First-principles data

HSE06 hybrid DFT gives the Hf_Zr–La_Zr center in monoclinic ZrO2 (charge 0, spin 1/2, about C1 symmetry, nucleus: Zr with 7 O at 2.03 to 2.33 Å, 3.9 Å from the atom with the most spin) (remark: a lower, rearranged state exists; the isotropic part is numerically unsure by about 3 MHz; the isotropic part lacks core polarization) a ⁹¹Zr principal hyperfine coupling constant of smallest magnitude of -1.56 MHz, a ⁹¹Zr principal hyperfine coupling constant of intermediate magnitude of -1.63 MHz and a ⁹¹Zr hyperfine interaction tensor eigenvalue of greatest magnitude of -12.0 MHz.